Calculated properties

At the rVV10 level, a neutral Cl vacancy in monoclinic Tl3SCl (C2/m) (30-atom supercell, referenced to the pure elements) shows a formation energy E_f of 2.89 eV.
At the DFT (PBEsol) level, a neutral Br vacancy in Bi3O4Br (P4/mmm) (32-atom cell, from the pure elements) shows a formation energy E_f of 2.75 eV.
At the N12 level, a neutral Cu antisite on the Bi site in tetragonal Pd9CuBi2 (P4/mmm) (24-atom supercell, referenced to the pure elements) (remark: doubtful: it includes the strain energy of another functional's geometry) shows a formation energy E_f of 1.63 eV.
According to r2SCAN meta-GGA, a neutral Bi antisite on the Pd site (site 1 of 4) in tetragonal Hf2Pd9Bi (P4/mmm) (24-atom supercell, referenced to the pure elements) (remark: doubtful: the cell, or its vacuum, may be too small for this result) has a formation energy E_f of 2.57 eV.
According to AM05, a neutral Ca antisite on the Y site in monoclinic Ba2CaYTe4 (P2/m) (32-atom supercell, referenced to the pure elements) (remark: doubtful: it includes the strain energy of another functional's geometry) has a formation energy E_f of -0.77 eV.
According to SevenNet-0 (machine-learned potential), a neutral Pt interstitial in Sr2Pt4Ga3As (C222) (30-atom cell, from the pure elements) (remark: doubtful: it relaxed to a cell whose proportions differ from the given one's by over 8%) has a formation energy E_f of 0.06 eV.
According to r2SCAN meta-GGA, a neutral H vacancy (site 2 of 2) in monoclinic Cs5H4Br (C2/m) (30-atom supercell, referenced to the pure elements) has a formation energy E_f of 0.80 eV.
According to PET-OMAD-S (machine-learned potential), a neutral Zr antisite on the In site (12-fold site) in tetragonal ZrIrIn5 (P4/mmm) (28-atom supercell, referenced to the pure elements) has a formation energy E_f of -0.29 eV.